Simulation summary

formula, space group, system, method, remark, result, expt.
BeB2N2, R-3m, -, r2SCAN+rVV10, -, calculated energy gap 2.32 eV, -
K2Si2O5, Pccn, -, HSE06 hybrid DFT, with a line 77% as strong at 573 cm⁻¹, position of the strongest Raman peak above 50 cm⁻¹ (HSE06) 1066 cm⁻¹, -
MgAl2ZrN4, P-3m1, -, r2SCAN meta-GGA, -, magnetic moment 0.00 Bohr magnetons per atom, -
CaAlSiN3, Cc, -, r2SCAN meta-GGA, -, calculated energy gap 3.82 eV, "CaAlSiN3 (orthorhombic, Cmc21): band gap = 4.91 eV"
HP2O3, P1, "(001) surface plane, alternative slab cut", r2SCAN meta-GGA, -, E_surf 0.02 J/m^2, -
KRh6Ga4Te2, P4/mmm, -, r2SCAN+rVV10, -, shear modulus μ 38 GPa; elastic modulus (E) 98 GPa, -
Pd6PbTe, Fm-3m, (111) surface, r2SCAN meta-GGA, -, "Ead (intact H2S, r2SCAN) -0.52 eV", -
Ta2W4PdAu, Pmma, (001) surface plane, r2SCAN meta-GGA, "on (001), O next to Au and Pd, H to Au", activation barrier Ea for dissociative adsorption of H2O(g) calculated with the r2SCAN functional 0.82 eV; r2SCAN H2O* dissociation barrier 1.23 eV; transition-state energy ETS for dissociative adsorption of H2O (r²SCAN) 0.82 eV, -
CaHgO2, R-3m, Na_{Ca} center, "the study of a defect (r2SCAN, against HSE06's band edges, with one trapped carrier's self-interaction removed)", -, ΔHf of the defect at EF = E_VBM + Eg/2 in its most favorable growth limit 0.82 eV, -
Al3BC, P63/mmc, (10-10) surface plane, r2SCAN meta-GGA, -, E_surf 1.78 J/m^2, -
La4Er2O9, C2/m, H_{i} center, "the study of a defect (r2SCAN, against HSE06's band edges)", -, ΔHf of the defect at EF = E_VBM + Eg/2 in its most favorable growth limit 0.44 eV, -
FeNi2Te, Cmcm, -, r2SCAN meta-GGA, the magnetic order is undecided, magnetic moment 0.94 Bohr magnetons per atom, -
HgCd3Te2Se2, Pmn21, (010) surface, r2SCAN+rVV10, -, E_surf 0.30 J/m^2, -
Ga4Al5Sb9, C2, -, r2SCAN+rVV10, -, calculated energy gap 1.17 eV, -
TlCd2O2(BO3), C2/m, -, r2SCAN meta-GGA, -, formation energy per atom -1.52 eV/atom, -
LiMg2Pd, Fm-3m, (210) surface plane, r2SCAN meta-GGA, -, E_surf 1.03 J/m^2, -
Si3C3H4, Imm2, -, r2SCANh, -, magnetic moment 0.00 Bohr magnetons per atom, -
double perovskite Sr2CdTeO6, -, -, r2SCAN+rVV10, -, shear modulus μ 54 GPa; elastic modulus (E) 143 GPa, -
GaHfTe, P4/nmm, -, r2SCAN meta-GGA, -, formation energy per atom -0.63 eV/atom, -
ScHf6Pt7Ge7, Imm2, -, r2SCAN meta-GGA, -, shear modulus μ 57 GPa; elastic modulus (E) 153 GPa, -
K2BeTiO4, Pca21, (010) surface plane, r2SCAN+rVV10, -, E_surf 0.62 J/m^2, -
HoErWB6, Pbam, -, r2SCAN+rVV10, 4f moments left out, magnetic moment 0.00 Bohr magnetons per atom, -
LaBi4Ni2O4, I4/mmm, -, r2SCAN+rVV10, -, formation energy per atom -1.27 eV/atom, -
PbBr2, P-3m1, -, HSE06+D3, -, magnetic moment 0.00 Bohr magnetons per atom, -
Co4Ge3As, R3, (01-12) surface plane, r2SCAN meta-GGA, -, E_ads(H) from r2SCAN -0.26 eV; E_ads(S) from r2SCAN -0.96 eV; r²SCAN adsorption energy difference ΔE_H* − ΔE_S* 0.70 eV, -
Mg16Sb8N23H, P1, -, r2SCANh, -, calculated energy gap 2.21 eV, -
Cs3KIrSi22, P42/mmc, -, r2SCAN meta-GGA, -, magnetic moment 0.00 Bohr magnetons per atom, -
KGd(CO3)2, C2/c, -, r2SCAN meta-GGA, -, compression modulus 44 GPa, -
RaNiC2, P4/nmm, (100) surface plane, RPBE, -, ΔE_H (RPBE) 0.18 eV, -
B2 PdCu, -, (211) surface plane, r2SCAN meta-GGA, -, E_surf 1.81 J/m^2, -
MgAl4O7, C2/c, -, HSEsol, -, volume 11.1 Å3/atom, -
Na6Zn3(AsO4)4, I-43d, -, HSE06 hybrid DFT, -, calculated minimum direct band gap 5.00 eV, -